Computed values

compound & space group & system & method & remark & result \\
\hline
Mg₄ZnSeTe₄ & Cm & +2.25% biaxial strain parallel to (001) & HSE & - & longest distance from Zn to its first shell of neighbours 2.717 Å; strain normal to the (001) plane -2.447 % \\
TaTiV₅Pd & Immm & - & r²SCAN & - & density 8.494 g/cm³; mean distance to the nearest neighbour 2.656 Å; lattice constant a 6.090 Å; lattice constant b 6.150 Å; lattice constant c 6.159 Å; mean distance from the V site to its 8 nearest neighbours 2.656 Å \\
FeRhNi₂ & P4/mmm & - & r²SCAN & - & density of states within about 0.2 eV of the Fermi level 0.520 states/eV per atom; mean Fermi velocity 4.248 10⁵ m/s; spin polarisation near the Fermi level -32.38 %; shear modulus (Hill average) 100.5 GPa; Young's modulus (Hill average) 261.3 GPa; elastic constant C11 292.5 GPa \\
CS₂ & P4₂/mnm & +0.75% biaxial strain parallel to (001) & r2SCAN+D3(BJ) & doubtful & mean electron mass 1.49 electron masses \\
ZrTa₂SiC₄ & P3m1 & - & GGA-PBEsol & - & elastic constant C33 249.9 GPa; elastic constant C44 41.52 GPa; Poisson's ratio (Hill average) 0.363; longitudinal speed of sound in a polycrystal 5.702 km/s; transverse speed of sound in a polycrystal 2.644 km/s; elastic Debye temperature 372.9 K \\
Zr₂WGe₆ & C222 & - & r2SCAN+SOC & - & energy of formation -0.3 eV per atom \\
Ti₆CoCu & I4/mmm & - & EAM (force field) & - & volume 16 Å³ per atom \\
AgMnZnAsTe₄ & I4̄ & lattice fixed to that of AgLiMnAsTe₄ & BEEF-vdW & - & largest spin moment on one atom 4.180 μB \\